DFT results

the reaction Rh(EtCp)(chd)(g) + 13 NH3(g) → Rh(s) + 13 HCN(g) + 43/2 H2(g) (chd: 1,3-cyclohexadiene) was studied in r²SCAN+rVV10//rev-vdW-DF2 (remark: this method missed its lab check, putting depositions too far uphill), where its E_elec(products) − E_elec(reactants) equals 31.21 eV, its reaction free energy ΔG(T = 200 °C, p_i = 1 bar for each gas) equals 13.00 eV, its reaction free energy ΔG(T = 300 °C, p_i = 1 bar for each gas) equals 10.25 eV and its reaction free energy ΔG(T = 400 °C, p_i = 1 bar for each gas) equals 7.43 eV. the reaction Mo((CH3)3CN)2(N(CH3)2)2(g) + Zn(C2H5)2(g) → Mo(s) + Zn(g) + 2 CH3C(CH2)CH3(g) + 2 C2H4(g) + 4 HCN(g) + 6 H2(g) was studied in RPBE//rev-vdW-DF2 (remark: this method missed its lab check, putting depositions too far uphill), where its E_elec(products) − E_elec(reactants) equals 8.98 eV, its reaction free energy ΔG(T = 200 °C, p_i = 1 bar for each gas) equals -1.41 eV, its reaction free energy ΔG(T = 300 °C, p_i = 1 bar for each gas) equals -3.21 eV and its reaction free energy ΔG(T = 400 °C, p_i = 1 bar for each gas) equals -5.02 eV. Within RPBE//rev-vdW-DF2, the reaction 1/2 [RuF5]2(g) + 5/2 H2(g) → Ru(s) + 5 HF(g) (remark: this method missed its lab check, putting depositions too far uphill) is found to have an E_elec(products) − E_elec(reactants) of -3.54 eV, a reaction free energy ΔG(T = 200 °C, p_i = 1 bar for each gas) of -4.77 eV, a reaction free energy ΔG(T = 300 °C, p_i = 1 bar for each gas) of -5.09 eV and a reaction free energy ΔG(T = 400 °C, p_i = 1 bar for each gas) of -5.39 eV. the reaction Co(CH2CHCH2)(CO)3(g) + 2 SiHCl3(g) + 1/2 H2(g) → CoSi(s) + SiCl4(g) + 3/2 C2H4(g) + 3 CO(g) + 2 HCl(g) was studied in rev-vdW-DF2 (remark: this method missed its lab check, putting depositions too far uphill), where its E_elec(products) − E_elec(reactants) equals 3.02 eV, its reaction free energy ΔG(T = 200 °C, p_i = 1 bar for each gas) equals 0.24 eV, its reaction free energy ΔG(T = 300 °C, p_i = 1 bar for each gas) equals -0.30 eV and its reaction free energy ΔG(T = 400 °C, p_i = 1 bar for each gas) equals -0.83 eV.